Calculated properties

r2SCAN+rVV10 gives the band of the O-H stretch of OH bonded to Zn (one mode per cell) at the reacting site before the step Zn-O-H* + Hf(NMe2)4 → Zn-O-Hf(NMe2)3* + HNMe2 (earlier: ZnMe2 binds at O-H and loses Me as CH4, then H2O replaces the grafted group's Me with OH, releasing CH4) on Q³ α-cristobalite SiO2(101) surface (4.9 SiOH nm⁻²) (cell area 1.6 nm²) (remark: such values missed their lab check in r2SCAN+rVV10) a harmonic wavenumber of 3827 cm-1, an anharmonic wavenumber (Morse estimate) of 3640 cm-1 and a harmonic wavenumber with D in place of H of 2786 cm-1. DFT (PBEsol) gives the band of the rock of CH3 bonded to Ga (mixed with the rock of CH3 bonded to Al; 2 modes per cell) at the reacting site before the step AlMe2* → AlMe* + Me* (earlier: AlMe3 monomer dissociates at its bond to Me) on bare amorphous InGaZnO4 (cell area 1.2 nm²) (remark: such values missed their lab check in r2SCAN+rVV10; one small patch, and a learned potential made the glass) a harmonic wavenumber (intensity-weighted mean) of 725 cm-1. DFT (PBEsol) predicts that the band of the bend of CH bonded to two C and Ru (the 5th highest in wavenumber of 6 such; 2 modes per cell) at the reacting site after the step RuCp2 → Ru(C5H5)* + C5H5* on bare molybdenum (110) substrate (cell area 1.1 nm²) (remark: such values missed their lab check in r2SCAN+rVV10; the product may have lower forms) has a harmonic wavenumber (intensity-weighted mean) of 855 cm-1. RPBE at r2SCAN's lattice gives the B-vacancy pair (B_Ga–V_Ga) in GaN (gallium nitride) (charge -1, C1 symmetry, local vibrational mode: the 3rd highest of 6 found about its light atoms, in a phonon gap) (remark: its lab check passed, but had no case like this) a harmonic wavenumber of 475 cm-1. rev-vdW-DF2 predicts that the band of the antisymmetric deformation of CH3 bonded to Si (6 modes per cell) at the reacting site after the step O-H* + SiMe3(NMe2) → O-SiMe3* + HNMe2 on Si(111), with one OH on each top Si atom (1.2 nm² cell) (remark: an idealized termination; the product may have lower forms) has a harmonic wavenumber (intensity-weighted mean) of 1420 cm-1. DFT (PBEsol) predicts that the band of the Mo-N stretch of N bonded to Mo and Si (mixed with the Si-N stretch of N bonded to Mo and Si; twist of NH2 bonded to two Si; one mode per cell) at the reacting site before the step N-MoCl4* + NH3 → N-MoCl3(NH2)* + HCl (earlier: MoCl5 binds at N-H and loses Cl as HCl; one surface proton had also moved) on β-Si3N4(0001) with 6.0 NH2/nm² and 6.0 NH/nm² (cell area 1.5 nm²) (remark: such values missed their lab check in r2SCAN+rVV10) has a harmonic wavenumber of 1058 cm-1. PBEsol at r2SCAN's lattice gives the As-Mg pair (As_Si–Mg_Si) in 4H-CSi in P6_3mc (4H polytype, charge -1, C1 symmetry, local vibrational mode: the 3rd highest of 5, mostly of atoms other than the defect's Mg, in a phonon gap) (remark: its lab check passed, but had no case like this; the structure may be metastable in r2SCAN) a harmonic wavenumber of 692 cm-1. r2SCAN+rVV10 predicts that the band of the symmetric Mo-O stretch of O bonded to Hf and Mo (mixed with the bend of OH bonded to two Hf; 2 modes per cell) at the reacting site after the step O-H* + MoO2Cl2 → O-MoO2Cl* + HCl on a-HfO2 terminated by OH at an areal density of 6.7 nm⁻² (cell area 1.2 nm²) (remark: such values missed their lab check in r2SCAN+rVV10; one small patch, and a learned potential made the glass; the product may have lower forms) has a harmonic wavenumber (intensity-weighted mean) of 856 cm-1 and a harmonic wavenumber with D in place of H of 773 cm-1.